Computed values

[HSE06 hybrid DFT] Na4Cd4As3P (P-43m): electron effective mass = 0.03 mₑ
[SevenNet-0 (machine-learned potential)] RuIrCu2Al8 (P422), silver-on-copper substitution (next to 8 Al and 2 Ru), 1/8 substitution: substitutional energy = 0.57 eV
[DFT-LDA] Cs4AuHCl2 (P2/m), selenium-on-chlorine substitution (site 1 of 2), 1/8 substitution (remark: doubtful: it includes the strain energy of another functional's geometry): substitutional energy = 3.40 eV
[SOGGA] Ni3Co4Al (P4/mmm): DOS within ~0.4 eV of EF = 1.157 states/eV per atom, spin polarization ratio near the Fermi energy = -61.18 %, highest spin moment of any atom = 1.538 μB
[DFT (PBEsol)] ZnGa2Se2S2 (P-42m): formation energy per atom = -0.67 eV per atom
[r2SCAN meta-GGA] MgSc4AgZn2 (R-3m): DOS within ~0.4 eV of EF = 0.776 states/eV per atom
[r2SCAN+rVV10] BaPb2C2O6F2 (R-3m): calculated largest Eg near the Fermi energy = 4.703 eV, calculated energy of the lowest unoccupied state relative to the highest occupied state = 4.703 eV
[DFT (PBEsol)] Te (tellurium) (Pm-3m), (001) facet, 9.7 Å thin film (remark: doubtful): DOS within ~0.2 eV of EF = 0.719 states/eV per atom
[r2SCAN meta-GGA] Mg2Sc2Au2AgZn (P-4m2), neutral Ag-on-Au antisite (site 2 of 2), 32-atom cell: mean outward NN displacement Δr around the defect = 0.022 Å, maximum host-atom displacement Δr_max = 0.034 Å
[r2SCAN+D4] NaC4N3 (sodium tricyanomethanide) (P-1), boron-on-carbon substitution (site 2 of 4), doped with 3.12% boron (remark: doubtful: the cell isn't fully relaxed): net spin magnetic moment per cell = 1 μB, highest spin moment of any atom = 0.239 μB
[HSE06 hybrid DFT] Mn3Si (trimanganese silicide) (R-3m): net magnetic moment μ = 3.18 μ_B/atom
[DFT (PBEsol)] Ta3Mo8 (C2/m), niobium-on-tantalum substitution (site 2 of 2), 1/9 substitution: DOS within ~0.4 eV of EF = 0.496 states/eV per atom
[HISS] CaNbRh2, (110) film, about 9 Å thick (on the ordered crystal's own axes), with Li for the outermost Ca: calculated band gap = 0.00 eV
[mBEEF] Ga6Al2As7Sb (Pmm2), neutral vacant arsenic site (site 2 of 4), relative to the pure elements, supercell of 32 atoms (remark: doubtful: it includes the strain energy of another functional's geometry): E_form = 4.22 eV
[DFT (PBEsol)] InAl3Sb4(010) surface (Cm), 6.6 Å thin film: surface formation energy = 0.60 J m-2
[OFR2] Zr4Sb2AsP (P-3m1), neutral As vacancy, 32-atom cell: DOS within ~0.4 eV of EF = 0.485 states/eV per atom
[HSE06 hybrid DFT] CaAg5 (F-43m), neutral Ca vacancy, 24-atom cell, Ca-rich (remark: doubtful: it includes the strain energy of another functional's geometry): E_form = 2.26 eV
[OFR2] W2Ru3Ir3 (Pm), silver-on-iridium substitution (site 3 of 3), 1/12 substitution (remark: doubtful: it includes the strain energy of another functional's geometry): substitutional energy = 2.23 eV
[HSE06 hybrid DFT] Cs2WO2F4(010) surface (C2/m), 12.3 Å thin film: electron affinity = 2.62 eV
[r2SCAN+rVV10] 2H-BaNiO3 (P63/mmc), Mo substituting for Ni, 12.5% Mo: net spin magnetic moment per cell = 2 μB, highest spin moment of any atom = 0.761 μB
[HSE06 hybrid DFT] Ga3AlP2SbAs (P1): crystallographic density Dx = 4.477 g/cm^3, average nearest-neighbour interatomic distance = 2.411 Å, a = 7.705 Å, cell length b = 7.716 Å, unit-cell parameter c = 8.025 Å, Sb–neighbour distance averaged over the 4 closest atoms = 2.584 Å
[r2SCAN meta-GGA] Ta4NbMo2C7 (Cm), chromium-on-molybdenum substitution (site 1 of 2), 1/6 substitution: DOS within ~0.4 eV of EF = 0.360 states/eV per atom, spin polarization ratio near the Fermi energy = 3.09 %, net spin magnetic moment per cell = 2.539 μB, highest spin moment of any atom = 2.378 μB
[DFT (PBEsol)] Li4Ag3 (I4/mmm) (remark: doubtful: it relaxed to a cell whose proportions differ from the given one's by over 8%): reflectance at 589 nm = 86.59 %, real refractive index (589 nm) = 0.613, extinction coefficient k at 589 nm = 3.959, real refractive index (193 nm) = 0.777, extinction coefficient k at 193 nm = 1.172
[DD-r2SCANH] In2CrO6 (I-42m): photon energy at which the absorption coefficient reaches 10 μm⁻¹ = 4.112 eV, reflectance at 589 nm = 14.74 %, real refractive index (589 nm) = 2.247, extinction coefficient k at 589 nm = 0.000, real refractive index (193 nm) = 2.189, extinction coefficient k at 193 nm = 1.331
[HSE06 hybrid DFT] RuGa2Al6 (P31m), neutral N interstitial, 27-atom cell: DOS within ~0.4 eV of EF = 0.228 states/eV per atom
[r2SCAN meta-GGA] TlOCl, S substituting for Cl in a sheet, 1 in 8 (remark: doubtful): electron affinity = 6.70 eV
[PET-MAD-S 1.6 (machine-learned potential)] Be2HgZnSeTe3 (Pmm2): compression modulus = 52 GPa
[HSE06 hybrid DFT] Ba2SrSn2Sb4(010) surface (C2/m), 5.3 Å thin film (remark: doubtful: this k-mesh is coarse for a metal): VBM depth below vacuum = 3.50 eV
[r2SCAN+rVV10] WNi2 (P6/mmm), neutral vacant tungsten site, cell size N_atoms = 36: DOS within ~0.4 eV of EF = 1.059 states/eV per atom
[r2SCAN meta-GGA] LaYFe2CGe2 (Cm), (010) surface, 10.0 Å film (remark: doubtful): net magnetic moment μ = 0.40 μ_B/atom
[SevenNet-l3i5+D3(BJ) (machine-learned potential)] ScAlO3 perovskite (Pnma), Rh substituting for Sc, 1 in 8: substitutional energy = 8.48 eV
[HSE12s] Ti4VGe3(101) surface (I4/mcm), 6.6 Å thin film: DOS within ~0.2 eV of EF = 0.537 states/eV per atom